First-principles data

At the PET-OMat-S (machine-learned potential) level, Sr3GaN3 in P63/m shows an enthalpy of formation of -0.68 eV/atom.

At the rSCAN level, Fe3SeO6 in R3 (remark: doubtful: it includes the strain energy of another functional's geometry) shows an enthalpy of formation of -1.20 eV/atom.

Experiment gives NiS (P63/mmc) a formation enthalpy of -92.8 kJ/mol (NiAs type, 298 K). According to PBEsol, hexagonal NiS (started as P-3m1) (remark: doubtful: it includes the strain energy of another functional's geometry) has an enthalpy of formation of -0.37 eV/atom.

According to PBE, Pd15Cr5C in P4/mmm has an enthalpy of formation of 0.01 eV/atom.

According to SevenNet-0 (machine-learned potential), CuBiO3 in R-3c has an enthalpy of formation of -0.81 eV/atom.

According to PBEsol, ordered Mg0.5Zn0.5Co2O4 in F-43m has an enthalpy of formation of -1.42 eV/atom.

At the LDA level, ordered Sc0.6In0.4N in C2/m shows an enthalpy of formation of -1.41 eV/atom.

According to revPBE, NbTaCN in P4/mmm (remark: doubtful: it includes the strain energy of another functional's geometry) has an enthalpy of formation of -0.81 eV/atom.

At the PET-OMat-S (machine-learned potential) level, AlIrTa2 in Pmmm shows an enthalpy of formation of -0.45 eV/atom.

At the rSCAN level, LaScInBiO6 in Pm (remark: doubtful: it includes the strain energy of another functional's geometry) shows an enthalpy of formation of -2.51 eV/atom.

At the LDA level, Ge2BiGaSe5 in P3m1 shows an enthalpy of formation of -0.32 eV/atom.

At the PBE+U level, Cs2FeCoF6 in P-3m1 shows an enthalpy of formation of -2.69 eV/atom.

According to SevenNet-0 (machine-learned potential), Co4Fe3 in R-3m has an enthalpy of formation of -0.02 eV/atom.

At the MACE-MPA-0 (machine-learned potential) level, MoTaC2 in P4/mmm shows an enthalpy of formation of -0.25 eV/atom.

According to WC, ordered Zn0.4Cd0.6S0.8Te0.2 in I-4m2 (remark: doubtful: it includes the strain energy of another functional's geometry) has an enthalpy of formation of -0.59 eV/atom.

According to optB88-vdW, W2Se3Te in Pmc21 (remark: doubtful: it includes the strain energy of another functional's geometry) has an enthalpy of formation of -0.37 eV/atom.